Calculated properties

| Crystal | Space group | System | Theory | Remark | Result |
|---|---|---|---|---|---|
| cleavage of the Si-O bond in the HSQ model cluster SiH2(OH)-OSiH3 by aqueous F⁻ | - | 3 added explicit waters, c(etchant) = 1 mol/L, along the associative path | LC-ωPBE-D3(BJ)/SMD//B3LYP-D4 | this method missed its lab check | Gibbs free energy of the reactant complex relative to the separated reactants at 25 °C 28.8 kJ/mol; Gibbs free energy change at 25 °C from the separated reactants to transition state 1 (Si-F bond-forming step) 52.1 kJ/mol; free energy ΔG of the reaction intermediate referenced to infinitely separated reactants (adduct, 25 °C) 28.2 kJ/mol; relative free energy of the product complex (PC) at 25 °C, with the sum of the isolated reactants set to zero 46.0 kJ/mol |
| Al | Fm-3m | Se on Al's site | PBEsol + defect scattering theory | - | dρ_0/dc (c → 0) 3.05 μΩ cm per at.% |
| m-HfO2(-111) chlorinated to 9.2 Cl per nm² | - | reaction Hf* + Cl* + HBr(g) → HfBr* + HCl(g) at a top Hf atom (originally bonded to 4 O and 3 Cl), cell area 1.31 nm² | ωB97M-V//r²SCAN+rVV10 | not checked against measurements; includes the strain of a crowded layer; may include a rearrangement of the surface | energy of reaction for ligand uptake 0.02 eV |
| the aqueous cleavage of the Si-O bond of SiF3-OSi(NH2)3 (a cluster model of silicon oxynitride) by acid hydrolysis with H3O⁺ | - | 3 further explicit waters, etchant at 1 mol/L, associative path | ωB97M-V/SMD//B3LYP-D4 | this method missed its lab check | Gibbs free energy of the reactant complex relative to the separated reactants at 25 °C -2.8 kJ/mol; free-energy difference at 25 °C (first intermediate, an adduct, minus separated reactants) -9.7 kJ/mol; second-intermediate free energy referenced to the free reactants (adduct, 25 °C) -24.5 kJ/mol; ΔG(separated reactants → H-transfer TS3) at 25 °C 1.3 kJ/mol; relative free energy ΔG of the adduct INT3 at 25 °C with the separated reactants as reference 1.2 kJ/mol; Gibbs free energy change at 25 °C on going from the separated reactants to transition state 4 (breaking of the Si-O bond) 4.3 kJ/mol |
| aqueous SiH2(GeH3)-GeH3 + HF2⁻ reaction (Si–Ge cleavage, SiGe cluster model) | - | 3 added explicit waters, c(etchant) = 1 mol/L, along the associative path | ωB97M-V/SMD//B3LYP-D4 | this method missed its lab check | electronic energy of the entrance-channel complex relative to the separated-reactant asymptote -23.7 kJ/mol; TS1 electronic energy relative to the free reactants (Si-F bond forms) 2.8 kJ/mol; electronic energy of the first intermediate (adduct) relative to the separated reactants 0.9 kJ/mol; electronic energy of the second intermediate (bond cleaved, new group on the central atom) relative to the separated reactants 21.8 kJ/mol; electronic energy of the third transition state relative to the separated reactants (Si-F forms and H transfer) 23.5 kJ/mol; electronic energy of the third intermediate relative to the separated reactants (with the bond broken and a new group on the center) 12.2 kJ/mol |
| surface-bound CN on the mixed Ni/Si-terminated (111) plane of NiSi | - | A = 1.16 nm² | optB88-vdW//rev-vdW-DF2 | not checked against measurements | adsorbate formation energy, averaged over all adsorbates at 0.9/nm², with respect to CH4(g), NH3(g) and H2(g) 2.02 eV; adsorbate formation energy, averaged over all adsorbates at 3.5/nm², with respect to CH4(g), NH3(g) and H2(g) 2.10 eV; adsorbate formation energy, averaged over all adsorbates at 5.2/nm², with respect to CH4(g), NH3(g) and H2(g) 2.18 eV; adsorbate formation energy, averaged over all adsorbates at 6.0/nm², with respect to CH4(g), NH3(g) and H2(g) 2.30 eV; adsorbate formation energy, averaged over all adsorbates at 6.9/nm², with respect to CH4(g), NH3(g) and H2(g) 2.39 eV |
| tetragonal HfO2:La,Nb (P42/nmc, 6.25% La and 6.25% Nb relative to all cations) | - | on a (001) polar-phase template at 0% epitaxial strain, in its own energetically favored orientation, one Hf28La2Nb2O64 quasirandom configuration | r²SCAN+rVV10 | the tetragonal cell is distorted, and is tetragonal only on average | mean Born dynamical charge of La 4.26 e; mean Born dynamical charge of Hf 5.28 e; mean Born dynamical charge of Nb 6.08 e; mean Born dynamical charge of O -2.63 e |
| amorphous SiO2 with 4.1×10¹⁴ OH/cm² | - | reaction O-H* + MoO2Cl2 → O-MoO2Cl* + HCl at a full inhibitor layer of butyl(dimethylamino)dimethylsilane (bound by SiMe2(nBu)(NMe2) + H* → SiC6H15* + C2H7N; 2.1 per nm²), cell footprint 1.45 nm², gas pressure set to 10 Pa | transition-state theory on HSE06-D3(BJ)//r²SCAN+rVV10 | not checked against measurements; one patch of a glass that a learned potential made; the slab has a lower form; with estimated vibrations | log10 of the site-normalised net rate (s⁻¹) at 250 °C, parallel reactions not considered -3.6; log10 of the site-normalised net rate (s⁻¹) at 400 °C, parallel reactions not considered -2.9; log10 of the site-normalised net rate (s⁻¹) at 550 °C, parallel reactions not considered -2.4 |
| polar orthorhombic (Pca21) ZrO2 with Tb on 6.25% of the cation sites and compensating vacancies on 1.56% of the O sites | - | stress-free, one quasi-random Zr30Tb2O63 cell | HSE06 | not checked against measurements | BH 208 GPa; Hill-averaged shear modulus 98 GPa |
| CHC(O)O on the (211) surface of iridium | - | - | rev-vdW-DF2 | this method missed its lab check | formation energy E_f with respect to gaseous CH4, H2O and H2 2.37 eV |
| S–Zn pair (neutral atoms, isolated) | - | lowest state found, referenced to the free atoms | scalar-relativistic ωB97M-V | not checked against measurements | interatomic potential at 0.5 Å 932.7 eV; interatomic potential at 0.6 Å 521.4 eV; interatomic potential at 0.7 Å 288.7 eV; interatomic potential at 0.8 Å 166.9 eV; interatomic potential at 0.9 Å 101.4 eV; interatomic potential at 1 Å 63.91 eV |
| Al(CH3)2Cl/CoAl(110) with mixed Al/Co termination | - | - | detailed balance with unit sticking on r²SCAN+rVV10//rev-vdW-DF2 | the same calculation in rev-vdW-DF2 missed its lab check on binding energies; some starts fell apart, so it may be short-lived; the slab's lower magnetic state isn't used | log10 of the desorption rate constant in s⁻¹ at 200 °C -0.4; log10 of the desorption rate constant in s⁻¹ at 300 °C 2.7; log10 of the desorption rate constant in s⁻¹ at 400 °C 4.8 |
| amorphous form of AlF3 | - | reaction Al(acac)3* → Al vacancy + Al(acac)3(g) at a top Al atom (originally bonded to 5 F), cell area 1.39 nm² | HSE06-D3(BJ)//r²SCAN+rVV10 | not checked against measurements; a state may be metastable; crowded by its periodic images; one site of one small amorphous model | energy cost of releasing the etch product from the surface into the gas phase 3.25 eV |
| SiFI* dissociation to SiI* + F* on Si-terminated RhSi(011), a MnP-type structure indexed with b < a < c | - | - | optB88-vdW//rev-vdW-DF2 | the same calculation in rev-vdW-DF2 missed its lab check | forward activation barrier from the adsorbed reactant 0.52 eV |
| extra Cu atom in ordinary-density amorphous SiO2 built by bond switching | - | mean of per-cell minimum-energy sites | HSE06 on r²SCAN geometries | not checked against measurements; the glass is a bond-switching model | transition level ε(+2/+1) measured from the VBM 1.26 eV; transition level ε(+1/−1) measured from the VBM 5.28 eV |
| gas-phase dissociative electron attachment e⁻ + In(vinyl) → In + C2H3⁻ | - | - | r²SCAN-D4//ωB97X-D3(BJ) | not checked against measurements | thermodynamic energy threshold E_thr at 0 K 1.92 eV |
| gaseous LaO(OH)⁻ | - | doublet, anion of: hydroxooxolanthanum | ωB97X-D3(BJ) | - | shortest La–O bond length (central atom to ligand) 1.967 Å; longest La(center)–O(ligand) distance 2.279 Å; angle O-La-O 110 deg |
| Al-terminated θ-CuAl2(100) with one adsorbed H atom per cell | - | cut with its top layer 1.09 Å above the next (Al) layer, 115 Å² surface cell | PBEsol + Boltzmann transport | the same calculation in r2SCAN missed its lab check on pure metals; the bare face reconstructs in this cell | diffuse scattering fraction 1 - p (0 for specular scattering) 0.462; Δρ·d per surface, thick-film limit, averaged over current directions 6.53 μΩ cm nm; dρ/d(1/t) per surface in the thick-film limit, J ∥ [001] 5.28 μΩ cm nm; dρ/d(1/t) per surface in the thick-film limit, J ∥ [010] 7.76 μΩ cm nm; diffuse electron scattering cross section per defect -0.4 Å²; Δ(ρt) relative to the clean surface, per defect per nm² -0.05 μΩ cm nm |
| gas-phase dissociation Zr(iPr)Cl3⁺ → Zr(iPr)Cl2 + Cl⁺ | - | - | ωB97M-V//ωB97X-D3(BJ) | not checked against measurements | 0 K dissociation energy 9.53 eV |
| amorphous ternary oxide containing gallium and zinc in a mole ratio of 1 to 1 | - | H atom (neighbours Zn at 1.64 Å (which has 3 O), Ga at 2.01 Å (3 O); nearest O at 2.69 and 2.72 Å) at an O vacancy holding one H (charge -1; as H on metal; the missing O was bonded to 2 Ga and 2 Zn; nearest metals Ga at 1.5 Å, Ga at 1.6 Å, Zn at 1.9 Å, Zn at 2.4 Å and Zn at 2.9 Å) | HSE06 on r²SCAN geometries | such values missed their lab check, which had only other elements; a learned potential made the glass; metals trap two of the electrons, and in HSE06 such forms are almost never as stable as charge +1 | ²H quadrupole coupling constant C_Q 0.057 MHz; ηQ 0.18 |
| amorphous-phase InGaZnO4 | - | In atom (bonded to 4 O at 2.06 to 2.10 Å), pristine, quenched model 7 | LAK on r²SCAN geometries | such values missed their lab check, which had only other elements; a learned potential made the glass; the sign means little, as η is near 1 | ¹¹⁵In NMR quadrupolar coupling parameter C_Q 176 MHz |
| pristine NiAl(110) | - | C atom (in C2H5; bonded to 3 H and C) of reacted GaEt3 (split into C4H10Ga (on Al and Ni) and C2H5 (on Al and Ni)), θ = 1.08 nm⁻² | RPBE ΔSCF on r²SCAN+rVV10 geometries | its lab check passed, but had no case like this; other products may be lower | C 1s core-level binding energy relative to EF (calibrated against one experimental peak) 284.66 eV |
| OH⁺ + InCl(OH) + 2e⁻ fragmentation channel of gas-phase InCl(OH)2 under electron impact | - | - | ωB97M-V//ωB97X-D3(BJ) | not checked against measurements | thermodynamic energy threshold E_thr at 0 K 16.48 eV |
| gas-phase ion-pair formation e⁻ + AlH2(OtBu) → AlH2⁻ + OtBu⁺ (rearranged) + e⁻ | - | - | r²SCAN-D4//ωB97X-D3(BJ) | not checked against measurements | thermodynamic energy threshold E_thr at 0 K 9.73 eV |
| amorphous multicomponent oxide with In, Ga and Zn cations in a mole ratio of 1:3:2 | - | Ga atom (neighbours O at 1.80, 1.83 and 1.90 Å; H at 1.72 Å; nearest metal Ga at 3.16 Å; 1.72 Å from the defect) at an O vacancy holding one H (charge +1; as H on metal; the missing O was bonded to 2 Ga and 1 Zn; nearest metals Ga at 1.9 Å, Zn at 1.9 Å, Ga at 2.4 Å, Ga at 3.7 Å and Zn at 3.9 Å) | r²SCAN | such values missed their lab check; a learned potential made the glass | ⁷¹Ga NMR quadrupolar coupling parameter C_Q -17.5 MHz; ηQ 0.82 |
| aqueous [Ga(C6H5O)(H2O)5]²⁺ | - | octahedral, singlet, ligand bound by 1 phenolic O; ligand, in any protonation state: phenolate | ωB97M-V/SMD//B3LYP-D4 with no outer waters | - | Wiberg bond order from Ga to the ligand's phenolic O 0.60; minimum gallium–water Wiberg bond index 0.37; WBI_max(Ga–OH₂) 0.38 |
| Cu2O(100) with 5.6 bridging OH/nm² (model of native copper oxide) | - | MoO2Br2 adsorbed, cell footprint 1.43 nm², gas pressure set to 10 Pa | transition-state theory on HSE06-D3(BJ)//r²SCAN+rVV10 | not checked against measurements; an electron probably moves on adsorption | base-10 logarithm of the equilibrium fractional coverage of the intact adsorbate at 250 °C, without reactions -1.3 |
| 4H-SiC | P6_3mc, No. 186 | Cl(C)–V(Si), 4H polytype, charge 0, spin 1/2, on the hexagonal site of C and the quasi-cubic site of Si, about C1 symmetry, nucleus: C with 4 Si at 1.88 to 1.90 Å, 2.91 Å from the atom with the most spin | PBEsol on HSE06 geometries | - | A_iso(¹³C) 10.9 MHz; b(¹³C) (where A∥ = a + 2b) 6.37 MHz; Voronoi spin population of the atom 0.056 electrons |
| surface step H2O* + Cl* ⟶ HCl* + OH* on RuAl(100) terminated by Al | - | - | harmonic transition-state theory on RPBE//rev-vdW-DF2 | - | log10 of the reverse rate constant in s⁻¹ at 300 °C, per site at unit coverages 12.4 |
| gaseous MgCpH | - | name: (cyclopentadienyl)hydridomagnesium | CCSD(T)//ωB97X-D3(BJ) | not checked against measurements | vertical ionization energy 9.02 eV; adiabatic ionization potential 8.55 eV |
| diamond-cubic Ge | Fd-3m, No. 227 | diffusion of interstitial Pt, path: the lowest for long-range travel, charge 0 | r²SCAN | - | diffusion barrier 0.50 eV |
| w-Al0.75Sc0.25N with 6.25% O on the anion sublattice and 2.08% compensating vacancies on the cation sublattice | - | zero stress, single Al35Sc12N45O3 SQS, homogeneous polarization switching via the nonpolar h-BN-like phase | r²SCAN+rVV10 | not checked against measurements | energy barrier to polarisation reversal, ΔEb 124.4 meV per formula unit; relative energy of the reversed state (initial state = 0, dopants not redistributed) 10.7 meV per formula unit |